crystal & symmetry & case & method & surface energy [J/m2] \\
\hline
tetragonal HgBaSe$_2$ & I4/mcm & (001)-oriented surface & r2SCAN+rVV10 & 0.47 \\